Simulation summary

Task: estimate the rVV10 result for HfWSSe3 (space group P3m1).
Answer: incompressibility 46 GPa

Q: What does MGGAC give for Li4OBrI (space group I4mm, no. 107)?
A: The theoretical band-gap energy is 5.78 eV.

Q: What does SG4 give for Hf4RhIn (space group P4/mmm, no. 123)?
A: The cell volume per atom is 19.9 Å3/atom.

Task: estimate the PBEsol result for ordered CdBe2S2.5Se0.5 (space group R3m, no. 160).
Answer: cell volume per atom 17.8 Å3/atom